Bi2Te2S (P-3c1, No. 165); rev-vdW-DF2; heat of formation -0.29 eV atom⁻¹